Calculated properties

Be2SnZn2Se5 in Imm2 by mBJ → electron effective mass 0.57 m₀
RbZnGaBr6 in P312 by GGA-PBEsol → electron effective mass 0.56 m₀
MgHgZn3Te5 in R3m by GGA-PBEsol → electron effective mass 0.06 m₀
Cd2Mg3ZnS2Se4 in P1 by r2SCAN+D4 → electron effective mass 0.19 m₀
GaPO2Se2 in P1 by GGA-PBEsol → electron effective mass 0.41 m₀
Cs3SO4Cl in P-43m by MS2 → electron effective mass 0.50 m₀
Ag2CdTiTe4 in I-42m by r²SCAN (remark: doubtful) → electron effective mass 0.87 m₀
Al2Ga2SbAs3 in Pmm2 by GGA-PBEsol → electron effective mass 0.13 m₀